DFT results

Sc2YAlSi4O14 [C2] by MS2 (remark: doubtful: the cell and its end members may not have kept one structure) => excess enthalpy over a mechanical mixture of C2 ScYSi2O7 and C2 ScAlSi2O7 27.52 meV atom⁻¹